With r2SCAN, we obtain for amorphous Ta45Al22La20Si13 oxide (remark: a learned potential made the glass) a theoretical gap with tail states of 3.88 eV.

Calculations on SiO₂-Al₂O₃-Y₂O₃ glass (molar ratio 60.6:28.2:11.1) with HSE06 (remark: a learned potential made the glass) yield a theoretical gap with tail states of 5.72 eV.

With HSE06, we obtain for amorphous Sr50Al29Si21 oxide (remark: a learned potential made the glass) a theoretical gap with tail states of 5.01 eV.

With r2SCAN, we obtain for Al₂O₃-Sc₂O₃ glass (26 mol% Sc₂O₃, balance Al₂O₃) (remark: a learned potential made the glass) a theoretical gap with tail states of 4.19 eV.

With HSE06, we obtain for SiO₂-Al₂O₃-La₂O₃-SrO glass (molar ratio 63.6:15.6:14.3:6.5) (remark: a learned potential made the glass) a theoretical gap with tail states of 5.72 eV.

Calculations on La₀.₅Si₀.₄₃Ta₀.₀₇O₀.₈₉N₀.₆ glass with HSE06 (remark: a learned potential made the glass) yield a theoretical gap with tail states of 3.66 eV.

Calculations on Al₂O₃-Y₂O₃-SiO₂-Ta₂O₅ glass (molar ratio 35.7:31.7:23.8:8.8) with HSE06 (remark: a learned potential made the glass) yield a theoretical gap with tail states of 5.42 eV.

Calculations on SiO₂-Al₂O₃-Y₂O₃ glass (molar ratio 61.6:28:10.4) with HSE06 (remark: a learned potential made the glass) yield a theoretical gap with tail states of 5.56 eV.

With HSE06, we obtain for amorphous Si47Ta38Y15 oxynitride with 40% N (remark: a learned potential made the glass) a theoretical gap with tail states of 3.41 eV.

Calculations on Al₂O₃-SiO₂-La₂O₃ glass (molar ratio 37.9:48.5:13.6) with HSE06 (remark: a learned potential made the glass) yield a theoretical gap with tail states of 5.75 eV.

Calculations on amorphous Al40.5Y36La17Si6.5 oxide with HSE06 (remark: a learned potential made the glass) yield a theoretical gap with tail states of 5.17 eV.

Calculations on SiO₂-Al₂O₃-La₂O₃ glass (molar ratio 59.6:28.4:11.9) with HSE06 (remark: a learned potential made the glass) yield a theoretical gap with tail states of 5.40 eV.

With HSE06, we obtain for Al₂O₃-SiO₂-La₂O₃-Ta₂O₅ glass (molar ratio 27.6:42.5:15.7:14.2) (remark: a learned potential made the glass) a theoretical gap with tail states of 5.25 eV.

Calculations on Ta₂O₅-SiO₂-Al₂O₃ glass (molar ratio 33.8:49.6:16.5) with HSE06 (remark: a learned potential made the glass) yield a theoretical gap with tail states of 4.90 eV.

With HSE06, we obtain for amorphous Mg45Al40.5Si14.5 oxide (remark: a learned potential made the glass) a theoretical gap with tail states of 4.93 eV.

With HSE06, we obtain for SiO₂ glass (remark: a learned potential made the glass) a theoretical gap with tail states of 7.14 eV.

Calculations on amorphous La40Si35Ta25 oxynitride with 40% N with HSE06 (remark: a learned potential made the glass) yield a theoretical gap with tail states of 3.60 eV.

With HSE06, we obtain for SiO₂-Y₂O₃-Ta₂O₅ glass (molar ratio 62.1:24.8:13.1) (remark: a learned potential made the glass) a theoretical gap with tail states of 5.43 eV.

With HSE06, we obtain for Si₀.₆Mg₀.₃₄Ti₀.₀₆O₁.₀₅N₀.₄₁ glass (remark: a learned potential made the glass) a theoretical gap with tail states of 3.62 eV.

Calculations on MgO-Al₂O₃ glass (molar ratio 75.8:24.2) with HSE06 (remark: a learned potential made the glass) yield a theoretical gap with tail states of 4.47 eV.

Calculations on amorphous Al57Si43 oxide with HSE06 (remark: a learned potential made the glass) yield a theoretical gap with tail states of 5.64 eV.